First-principles data

harmonic transition-state theory on rev-vdW-DF2 gives the reaction Ir(hfac)(CO)2* → Ir(hfac)(CO)* + CO* on Ir(100) (hfac: hexafluoroacetylacetonate) (remark: this method missed its lab check on barriers; the barrier may be too low, as DFT didn't follow the whole path; it probably has a faster way to split) a log10 k_fwd (s⁻¹) at 200 °C of 11.3, a log10 k_fwd (s⁻¹) at 300 °C of 11.5, a log10 k_fwd (s⁻¹) at 400 °C of 11.7 and a log10 of the fraction of gas-phase collisions with the surface that lead to reaction at 300 °C of 0.0.